Calculations on a regular silicon–oxygen bond near the interface of amorphous SiO2 on β-Ga2O3(-201) (1.7 Å into the amorphous SiO2 from interface 1, total charge 0, reaction: Si-O + H2 → Si-H + H-O) with DFT-r2SCAN (remark: one path at one site in one model; the bonds that change differ from those named; an end point may not be fully relaxed; more than one step, with one saddle converged; the reactants have a lower arrangement; only H's modes are counted; not checked against measurements) yield a ΔZPE of the forward barrier for H of 0.003 eV, a zero-point vibrational energy (ZPVE) correction to the forward barrier height, deuterium case of 0.002 eV, a ZPE(transition state) − ZPE(final state) for hydrogen of -0.051 eV, a ZPVE correction to the reverse reaction barrier with D of -0.036 eV, a reaction-energy shift from zero-point motion for ¹H of 0.054 eV and a zero-point energy correction to the reaction energy, with deuterium of 0.038 eV.

Calculations on a Si dangling bond bonded to three C atoms near the interface between nitrided SiO2 and the polar faces of 4H-SiC (0.7 Å into the 4H-SiC from interface 1, the Si face, (0001), of 4H-SiC against nitrided SiO2, total charge -1, reaction: Si-H → bare Si + H in a nearby bond) with DFT-r2SCAN (remark: one path at one site in one model; more than one step, with one saddle converged; only H's modes are counted; the same calculation in HSE06 missed its lab check) yield a ΔZPE of the forward barrier for H of -0.075 eV, a zero-point vibrational energy (ZPVE) correction to the forward barrier height, deuterium case of -0.053 eV, a ZPE(transition state) − ZPE(final state) for hydrogen of -0.057 eV, a ZPVE correction to the reverse reaction barrier with D of -0.040 eV, a reaction-energy shift from zero-point motion for ¹H of -0.017 eV and a zero-point energy correction to the reaction energy, with deuterium of -0.012 eV.